EuPd₃, film with its surfaces parallel to the (111) planes, with a thickness of about 7 Å by HSE06 => density of states within about 0.2 eV of the Fermi energy 0.365 states/eV per atom, spin polarization ratio near the Fermi energy -8.03 %, maximum site-projected spin moment 6.942 μ_B
GdScGe in I4/mmm by rMS-RPBEl => density of states within about 0.2 eV of the Fermi energy 0.536 states/eV per atom, spin polarization ratio near the Fermi energy 47.10 %, maximum site-projected spin moment 7.080 μ_B